compound & space group & system & measured & method & remark & result \\
\hline
VRh & Pm-3m, no. 221 & - & - & r²SCAN & - & net magnetic moment μ 0.98 μB per atom \\
Mg3ZnSe3Te & Pm, no. 6 & - & - & r2SCAN+SOC & - & calculated direct band gap 2.447 eV \\
AgCu2Zn4 & I4/mmm, no. 139 & on the lattice of MgCu2Zn4 & - & vdW-DF2 & - & DOS near EF (about ±0.2 eV) 0.271 states/eV per atom \\
Au3B2 & R-3c, no. 167 & - & - & PBEsol+SOC & - & DOS near EF (about ±0.2 eV) 0.272 states/eV per atom \\
GaIn3As4 & P-3m1, no. 164 & - & - & v2-sregTM & doubtful & DOS near EF (about ±0.2 eV) 0.380 states/eV per atom \\
VAlO3 & R-3, no. 148 & - & - & MS-B86bl & - & net magnetic moment μ 0.40 μB per atom \\
2H-YCuO2 & P63/mmc & at 10 GPa & - & AM05 & - & average volume per atom 14.1 Å³ per atom \\
AgLaYAl & F-43m, no. 216 & - & - & MS1 & - & average volume per atom 26.2 Å³ per atom \\
Y3AuZn2 & P4/mmm & - & - & MACE-MPA-0 (machine-learned potential) & - & modulus of rigidity (Hill average) 32.89 GPa; Hill Young's modulus EH 84.35 GPa; single-crystal elastic constant C11 99.18 GPa; single-crystal elastic constant C12 49.61 GPa; single-crystal elastic constant C13 47.12 GPa; single-crystal elastic constant C33 95.00 GPa \\
Cd4HgZnSe6 & P3m1 & - & - & HSE06 & - & calculated E_gap 1.05 eV \\
In3As2N & Cmc21, no. 36 & - & - & r²SCAN & - & ΔEf -0.22 eV atom⁻¹ \\
MgCd2AsClI2 & Pm, no. 6 & - & - & r²SCAN & - & CBM effective mass 0.24 m0 \\
LaGaTe2 & Pmc21, no. 26 & - & - & r²SCAN & - & average volume per atom 29.8 Å³ per atom \\
Sr2Mg2SeS3 & Pmm2 & - & - & r²SCAN & - & average volume per atom 24.1 Å³ per atom \\
ThSi2-type YSi2 & I41/amd & +1.5% biaxial strain in the (110) plane & - & r²SCAN & - & lowest zone-center optical phonon frequency (negative if imaginary) 100.5 cm^-1 \\
SbNbO4 & Cmc21, no. 36 & -1.6% biaxial strain in the (001) plane & - & PET-MAD-S 1.6+D3(BJ) (machine-learned potential) & - & lowest zone-center optical phonon frequency (negative if imaginary) 64.03 cm^-1 \\
FrRuF6 & R-3m, no. 166 & - & - & r2SCAN+rVV10 & - & ΔEf -2.40 eV atom⁻¹ \\
MgCaRh2Ge2 & P4mm, no. 99 & - & - & PBEsol & - & bulk resistivity at room temperature 37.6 uOhm cm \\
Sc3AlN4 & Pm-3m, no. 221 & at 5 GPa & - & PBEsol & - & average volume per atom 10.3 Å³ per atom \\
NaHS & I4/m, no. 87 & -1.2% biaxial strain in the (001) plane & unstrained NaHS (R-3m): density = 1.79 g/cm³ (given as specific gravity) & r²SCAN & - & lattice constant a 7.219 Å; unit-cell parameter c 7.832 Å; ρ 1.825 g/cm3; nearest-neighbor distance averaged over all atoms 1.862 Å; smallest first-neighbour distance of hydrogen 1.355 Å; maximum first-shell bond length around hydrogen 1.355 Å \\
ZnSiS3 & R-3 & - & - & LDA & doubtful: it relaxed to a cell whose proportions differ from the given one's by over 8% & single-crystal elastic constant C13 46.84 GPa; single-crystal elastic constant C33 150.2 GPa; single-crystal elastic constant C44 12.49 GPa; Poisson's ratio from the Hill-averaged bulk and shear moduli 0.374 \\
SrH2PbO2BrCl & Cm, no. 8 & - & - & r²SCAN & without LO-TO splitting & highest phonon wavenumber at q = 0 (without LO–TO splitting) 3764 cm^-1 \\
Mo3TeS2Se3 & Cm, no. 8 & - & - & evGW0@r2SCAN & - & calculated E_gap 1.26 eV \\
GaAl3SeTe5 & Pm, no. 6 & - & - & r2SCAN+rVV10 & without LO-TO splitting & highest phonon wavenumber at q = 0 (without LO–TO splitting) 421 cm^-1 \\